Formula	Space group	Theory	Remark	Result
GdCoSi2	Amm2	r2SCAN meta-GGA	the magnetic order is undecided	net magnetization 0.00 μB/atom
Zr₂TiC₂ (zirconium titanium carbide)	C2/m	r2SCAN meta-GGA	-	bulk elastic modulus 174 GPa